{"compound": "monoclinic Sr2Ca4TeSeS4", "space_group": "C2", "method": "rev-vdW-DF2", "remark": "doubtful: it includes the strain energy of another functional's geometry", "energy of mixing from Sr2Ca4TeSe5 and Sr2Ca4TeS5 in the C2 structure [meV/atom]": 3.909}